DFT results

- GaNaSe₂ (space group I4̄2d): TM atomic volume 25 Å³/atom
- Ni₃Ba (space group R3̄m): DFT (LDA) formation enthalpy 0.0 eV per atom
- La₃GeSe₂ (space group C2/m): DFT (r2SCAN) atomic volume 30 Å³/atom
- half-Heusler SnPdHf (space group F4̄3m), +2.4% biaxial strain in (111), no Poisson relaxation: PET-OMat-S (machine-learned potential) strain energy 20.14 meV per atom, average in-plane normal stress (+ tensile, − compressive) 5.953 GPa
- Ru₄Sr₂Si₃Ge (space group Amm2), P = 5 GPa: MACE-MPA-0 (machine-learned potential) atomic volume 18 Å³/atom
- In₅N₂P₂As (space group R3m), +0.8% (0001) biaxial strain: DFT-PBEsol atomic volume 22 Å³/atom
- ordered Sr₀.₇₅Ca₀.₂₅Se₂ (space group P2): DFT (r2SCAN) (remark: without LO-TO splitting) maximum zone-center phonon frequency (no LO-TO splitting) 249 cm-1
- PtNi2Si4 (space group R-3m), at 3 GPa: DFT (r2SCAN) minimum optical phonon frequency ω_min at the Γ point (imaginary modes negative) 73.50 cm-1